First-principles data

Crystal, Space group, System, Functional, Remark, Isotropic component of the ¹⁷⁷Hf hyperfine tensor [MHz], ¹⁷⁷Hf anisotropic hyperfine parameter b (A∥ = a + 2b) [MHz]
monoclinic HfO2, P21/c, "Si on Hf's site next to W on Hf's site, charge -1, spin 1/2, about C1 symmetry, nucleus: Hf with 7 O at 2.05 to 2.26 Å, 3.37 Å from the atom with the most spin", DD-PBE0 on HSE06 geometries, hardly checked against measurements for such a metal; may be spin-contaminated; the isotropic part lacks core polarization, 27.0, -0.73